Computed values

At the PBEsol level, intermetallic Zr$_2$NbRh$_2$ (Immm, orthorhombic) (lattice fixed to that of Zr$_2$NbCo$_2$) shows a bulk modulus B of 274 GPa.

At the r2SCAN level, Ta3W3Mo2 (Immm) shows a length of lattice vector a of 3.206 angstrom, a unit cell dimension b of 4.552 angstrom, a c lattice constant of 18.09 angstrom, a density of 16.18 g cm⁻³ and a ⟨d$_{NN}$⟩ of 2.735 angstrom.